## a-InZnO (In:Zn = 1:2), Zn atom (bonded to 4 O at 1.93 to 2.03 Å), defect-free, melt-quenched sample 3
r2SCAN with semicore states results
remark: such values missed their lab check; a learned potential made the glass
C_Q (e²qQ/h) of ⁶⁷Zn: 25.9 MHz

## fluorinated m-HfO<sub>2</sub>(-111), F areal density 18.3 × 10¹⁴ cm⁻², ligand transfer F* + HBr → Br* + HF, which hands Br to a top Hf atom (originally bonded to 5 F and 3 O), periodic surface cell, 1.31 nm² in area
rev-vdW-DF2//r2SCAN+rVV10 results
remark: not checked against measurements; the starting site has a lower form; the surface is metastable, as it has a lower form
adsorption energy of the reactant in the initial state, negative when bound: -0.25 eV
overall reaction energy for the lowest-energy surface structure found, separated reactants to separated products: 0.47 eV

## thermal ALD of TiSi2 on Si-terminated C49-TiSi2(021) (axes a < c < b) from Ti(CH3CH(CH3)O)4, then SiHCl3, then H2, doses: 10 Pa for 2 s then 100 Pa for 10 s then 100 Pa for 10 s, with 5 s purges
a mean-field microkinetic model on r2SCAN+rVV10//rev-vdW-DF2 (worse than guessing on published processes) results
remark: this model missed its lab check; growth from the precursor alone may be false; the model has no sink for the precursor's carbon, so any that stays limits growth; some by-products' volatility is assumed; no growth of TiSi2, with solid SiC favoured; that may be false, as this functional puts deposition too far uphill
net Si loading per cycle at T = 200 °C: 0.0059 atoms/nm²
net Ti loading per cycle at T = 200 °C: 0.00 atoms/nm²

## hydroxylated α-Al<sub>2</sub>O<sub>3</sub>(0001) surface with 15.3 bridging OH groups per nm², loss peak (mostly the O-H stretch of OH bonded to two Al; the lower in wavenumber of 2 such) in the infrared difference spectrum (after less before, reacting groups only, field normal to the surface, 20 cm-1 line width) of the step O-H* + (O)2HfCl2* → (O)3HfCl* + HCl (earlier: HfCl4 binds at O-H and loses Cl as HCl, then the grafted group loses Cl as HCl to another O-H), computational cell 1.4 nm² in area
r2SCAN+rVV10 results
remark: such values missed their lab check in r2SCAN+rVV10; the product may have lower forms
ω<sub>harm</sub>: 3778 cm-1

## pristine (-111) facet of m-ZrO<sub>2</sub>, surface Zr atom (bonded to 6 O, and to Si of the adsorbate; 1.1 Å below the adsorbate-free surface's top heavy atom) beside the adsorbed product of the step SiCl3* → SiCl2* + Cl* (earlier: Si2Cl6 dissociates at its bond to SiCl3; SiCl3 = trichlorosilyl), at a coverage of 0.75/nm²
r2SCAN+rVV10 results
remark: the product may have lower forms
min. Zr-O bond distance: 2.10 Å
max. Zr-O bond distance: 2.27 Å
interatomic distance of the Zr-Si bond (substrate to adsorbate): 2.88 Å

## CoSi<sub>2</sub> (No. 225), randomly distributed F_Co substitutional defects, concentration 17% on the cobalt sublattice, 5.8 per 100 sites overall
GGA-PBEsol results
remark: many defects may have changed form on relaxing; not fully relaxed
theoretical density: 4.67 g cm⁻³
ΔV/V<sub>0</sub> vs. the defect-free crystal with equal site count (uncertainty ≥ 0.5 percentage points): 2.3 %

## α-cristobalite SiO<sub>2</sub>(101) with a single-silanol surface concentration of 4.9 × 10¹⁴ cm⁻², reaction Ga-O-H* + LaCp3 → Ga-O-La(C5H5)2* + CpH (next cycle's ligand exchange; following O-H* + GaMe3 → O-GaMe2* + CH4 and then O-GaMe2* + H2O → O-GaMe(OH)* + CH4 and then O-GaMe(OH)* + H2O → O-Ga(OH)2* + CH4; the grafted Ga is bonded to one O and one OH of the surface), simulation box cross-sectional area: 1.63 nm2
HSE06-D3(BJ)//r2SCAN+rVV10 results
remark: the reference surface relaxed to a lower form; the starting fragment isn't quite the equation's
computed initial band gap E<sub>g</sub> of the thin slab with its surface states: 7.14 eV
energy of the slab's highest occupied state with respect to vacuum prior to reaction: -8.66 eV
position of the initial slab's lowest empty electronic state relative to E<sub>vac</sub>: -1.51 eV
computed electronic gap of the thin slab model with its surface states in the TS structure: 4.10 eV
computed thin-slab band gap including surface states after the reaction and removal of any gaseous product: 4.50 eV
vacuum-aligned highest occupied eigenvalue of the slab in the final state without any gas-phase product: -6.16 eV

## rhombohedral LaAlO<sub>3</sub> (No. 167), B atom occupying an O lattice site (BO)
DD-RSH-CAM results
remark: r2SCAN misplaces the host's 4f levels; the host's gap may be too wide
(2−/3−) thermodynamic transition level above the valence band edge: 5.51 eV
(2−/3−) thermodynamic transition level below the conduction band edge: 0.91 eV